Calculated properties

OH-terminated α-cristobalite SiO$_2$(101) with 4.9 single Si-OH groups per nm², band of the antisymmetric C-H stretch of CH3 bonded to Si (6 modes per cell) at the reacting site before the step O-SiMe3* + WF6 → O-WF5* + SiMe3F (earlier: SiMe3(NMe2) binds at O-H and loses NMe2 as HNMe2), 1.6 nm² cell by GGA-PBEsol (remark: not checked against measurements) -> IR intensity per cell with the field normal to the surface 7.8 km/mol